DFT results

1. orthorhombic CN$_3$Ti$_8$ (C222), +1.2% biaxial strain in the (001) plane: GGA-PBEsol density of electronic states g(E) within roughly 0.4 eV on either side of the Fermi level 0.508 states/eV per atom, elastic strain energy 3.149 meV atom⁻¹, average of the two in-plane principal stresses (tension taken as positive) 3.512 GPa
2. orthorhombic CrMn$_2$ (Fmmm): GGA-PBEsol volume 10.7 Å³/atom
3. monoclinic ordered W$_{0.5}$Mo$_{0.5}$S$_{1.5}$Se$_{0.5}$ (Cm), +2.25% shear strain between [001] and [010]: r²SCAN+D3(BJ) calculated band gap 1.06 eV
4. BiSc2F9 (Cmmm), on the lattice of YSc2F9: GGA-PBEsol (remark: without LO-TO splitting) top zone-centre optical mode 648 cm-1
5. cubic AgBr (Fm-3m), on the lattice of AgCl: PBE+D3 ν$_{VRH}$ 0.421 [experiment: unstrained AgBr (rock salt, Fm-3m): Poisson's ratio = 0.399 (single crystal, 300 K, Hill average of measured single-crystal constants, ultrasonic pulse)]
6. orthorhombic Cd$_3$Se$_2$Te (Immm): GGA-PBEsol density of electronic states g(E) within roughly 0.2 eV on either side of the Fermi level 0.240 states/eV per atom
7. 2H-WSe2 (P63/mmc), -0.8% uniaxial strain along [1-100]: MACE-MPA-0+D3(BJ) (machine-learned potential) lowest optical phonon frequency at Γ (imaginary shown as negative) 22.84 cm-1
8. Sc8P3I3 (C2/m), -1% uniaxial strain along [001]: GGA-PBE density of electronic states g(E) within roughly 0.4 eV on either side of the Fermi level 0.805 states/eV per atom, elastic strain energy 0.432 meV atom⁻¹, uniaxial stress (+ tensile, − compressive) -0.648 GPa
9. KLaSn2O6 (P4/mmm): GGA-PBEsol electron effective mass m* 0.21 m0
10. orthorhombic Al$_5$Ta$_3$ (Pmmm), +4.5% shear strain between [010] and [001]: PET-MAD-S 1.6 (machine-learned potential) elastic strain energy 9.037 meV atom⁻¹, τ$_{shear}$ 3.908 GPa
11. rhombohedral ordered Li$_3$Cd$_{0.5}$Zn$_{0.5}$ (R-3m), -1.2% biaxial strain in the (0001) plane: GGA-PBEsol (0001) out-of-plane strain 0.807 %
12. hexagonal MnSb (P6$_3$/mmc), started as P63/mmc: GGA-PBEsol magnetic moment per atom 1.43 μB per atom [experiment: saturation moment per atom = 1.76 μB (extrapolated to 0 K)]